DFT results

TlMnF3 (Pm-3m), -2% uniaxial strain along [001] by PBEsol+DMFT => computed E_g 4.79 eV
Ti6AlGa2N3 (No. 12), keeping the Zr6AlGa2N3 lattice by HSE => computed E_g 0.00 eV